formula, symmetry, method, bulk modulus [GPa]
ZrSiO, P4/nmm, DFT-PBE, 173